First-principles data

Formula	Symmetry	System	Method	Result
BiSb₃S₆	-	2D sheet, -0.8% biaxial strain in its plane	PW91	ionization potential 5.8 eV
ScCa₂BiO₆	P4/mmm	-	RPBE	theoretical band gap 0.0 eV
Cs₂AgAlF₆	Fm3̄m	-	rev-vdW-DF2	mean electron mass 0.56 electron masses
Au₅Ga	R32	+2% biaxial strain in the (11-20) plane	MACE-MPA-0 (machine-learned potential)	energy relative to the unstrained cell 1.188 meV/atom; mean in-plane stress, positive in tension 0.569 GPa
Ga₄ScAlN₆	Cm	-1.2% uniaxial strain along [001]	r2SCAN	mean electron mass 0.23 electron masses
Ba₂Zn₃As₂O₂	I4/mmm	on the lattice of Sr2Zn3As2O2	PBEsol	lowest optical phonon at the zone centre (negative if imaginary) 59.89 cm⁻¹
Ta₂NbMoP₄	P3m1	+4.5% biaxial strain in the (0001) plane	r2SCAN	volume 16 Å³ per atom
cubic CaTiO3	Pm-3m	-	r2SCAN	mean electron mass 0.60 electron masses